DFT results

crystal, system, theory, remark, ΔE_elec of reaction [eV], "thermodynamic driving force as ΔG of reaction at 200 °C, each gas at 1 bar [eV]", "thermodynamic driving force as ΔG of reaction at 300 °C, each gas at 1 bar [eV]", "thermodynamic driving force as ΔG of reaction at 400 °C, each gas at 1 bar [eV]"
the reaction Ru(acac)2(CO)2(g) + 3 O2(g) → Ru(s) + 12 CO(g) + 7 H2(g), acac: acetylacetonate, RPBE//rev-vdW-DF2, "this method missed its lab check, putting depositions too far uphill", 2.00, -10.39, -12.54, -14.69
the reaction RhCl(PF3)2(g) + 2 O3(g) → Rh(s) + 2 POF3(g) + 1/2 Cl2(g) + 2 O2(g), -, r2SCAN+rVV10//rev-vdW-DF2, "this method missed its lab check, putting depositions too far uphill", -8.55, -9.34, -9.51, -9.67
reaction 2 MoOCl3(g) + 2 SiH4(g) → Mo(s) + MoO2Cl2(g) + 2 SiCl2(g) + 4 H2(g), -, RPBE//rev-vdW-DF2, "this method missed its lab check, putting depositions too far uphill", 0.38, -1.33, -1.65, -1.97
reaction Ir(CH2CHCHCH2)Cp(g) + 7/2 H2(g) → Ir(s) + 9/2 C2H4(g), -, optB88-vdW//rev-vdW-DF2, "this method missed its lab check, putting depositions too far uphill", -0.98, -1.22, -1.36, -1.49